| Compound | Space group | Method | DOS(E$_F$) [per eV per atom] |
|---|---|---|---|
| Ag$_5$CsF$_8$ | C2/m | r²SCAN | 0.22 |
| AlAg$_2$La | Pnma | r²SCAN | 0.58 |
| ordered Ti$_2$Te$_{2.5}$S$_{0.5}$ | C2/m | r²SCAN | 0.39 |
| InZnSc$_6$ | P4/mmm | r²SCAN | 0.83 |
| NiPd2Te4 | C2/m | r²SCAN | 0.48 |
| Pd$_7$MnTe$_2$ | I4/mmm | r²SCAN | 0.53 |
| Ni$_{15}$TiGe$_4$ | P4/mmm | r²SCAN | 0.50 |
| Ag4Br3Cl2 | C2/c | r2SCAN+rVV10 | 0.78 |
| GaCuPtNi | Pmmm | r²SCAN | 0.28 |
| In$_3$AgY$_8$ | P6$_3$mc | r²SCAN | 0.76 |
| CuSbTe | Pnma | r2SCAN+rVV10 | 0.033 |
| Ga$_5$Mn$_2$Nb | I4/mmm | r²SCAN | 0.41 |
| RuNb$_3$ | P4/mmm | r²SCAN | 0.47 |
| Rh$_5$NbGe | P4/mmm | r²SCAN | 0.57 |
| Cu$_{10}$MgCa | Pmmm | r²SCAN | 0.31 |
| Cu$_2$IrSr | R$\bar{3}$m | r²SCAN | 0.49 |